DFT results

Si<sub>27</sub>C<sub>18</sub>O<sub>45</sub>H<sub>54</sub> model of porous organosilicate glass (SiCOH) with two methyls for every three silicon atoms, reaction Si-O + NH3 → Si-NH2 + H-O of one molecule with one Si-O bond, for one representative 1.62 Å Si–O bond, attacked Si coordinated by 3 O and 1 C, leaving O by 2 Si, Si–O–Si angle 152° / r²SCAN+rVV10 (remark: this method missed its lab check on reaction energies; the glass is a bond-switching model) / reaction energy (from the free gas and the empty glass, negative if favourable): 0.52 eV
H-terminated Si(001)-(2×1) except at the reaction site, reaction PH3(g) → PH2* + H* (dissociative adsorption) at the two atoms of one dimer (bare Si and bare Si), periodic surface cell, 2.36 nm² / rev-vdW-DF2//r²SCAN+rVV10 (remark: r2SCAN+rVV10 missed its lab check on barriers) / activation barrier (from the adsorbed state): 0.58 eV / transition-state energy (relative to the separated reactants): -0.41 eV / reverse barrier: 1.87 eV